Calculations on the Li4SrAs2 (11-20) surface (R-3m) (10.9 Å thick film) with HSE06 hybrid DFT yield a surface energy of 0.83 J m⁻².
With r2SCAN meta-GGA, we obtain for the (001) surface of CaTcF6 (Fm-3m) (8.3 Å film) a surface energy of 0.28 J m⁻².
Calculations on a sheet of Sb3AsS6 with GGA-PBEsol (remark: doubtful) yield an IP of 5.42 eV.
Calculations on the TaV2N (0 0 1) surface (C2/m) (8.4 Å thick film) with PBEsol+DMFT yield a largest local d moment surviving at long times in the paramagnet of 1.457 Bohr magnetons, a largest instantaneous d-shell magnetic moment of 2.356 Bohr magnetons and a m*/m_band of 2.031.